First-principles data

clean GaN (11-20), reaction In(CH3)3(g) → In(CH3)2* + CH3* (dissociative adsorption; In(CH3)2 goes to the N atom and CH3 to the Ga atom) at two bonded surface atoms (bare Ga and bare N), surface cell area 1.14 nm² by r2SCAN+rVV10 → product-state bond length of the newly formed In–N bond 2.16 Å, product-state bond length of the newly formed C–Ga bond 1.98 Å